| Crystal | Symmetry | Functional | Theoretical band gap [eV] |
|---|---|---|---|
| tetragonal Mg5Sr2Si3 | #99 | r2SCAN meta-GGA | 0.00 |
| orthorhombic PaAuKTe3 | #63 | HSE06 hybrid DFT | 1.62 |
| tetragonal PdRb4SbCl12 | #123 | HSE06 hybrid DFT | 0.00 |
| orthorhombic AgNiSc3 | #69 | r2SCAN meta-GGA | 0.00 |
| tetragonal Cs2U2O16Se3 | #113 | r2SCAN meta-GGA | 2.74 |
| Sr2ZrTiO6 | Fm-3m | HSE06 hybrid DFT | 3.99 |
| monoclinic InMgAgSe3 | #8 | HSE06 hybrid DFT | 1.21 |
| monoclinic C11H10N2O3 | #11 | r2SCAN+rVV10 | 1.75 |
| orthorhombic ScKCl4 | #60 | HSE06 hybrid DFT | 5.54 |
| Mn2TaO5 | Cmcm | HSE06 hybrid DFT | 0.00 |
| orthorhombic Bi2MgEuBa | #36 | HSE06 hybrid DFT | 0.29 |
| triclinic C14H12F2N6O2S | #2 | r2SCAN+rVV10 | 2.95 |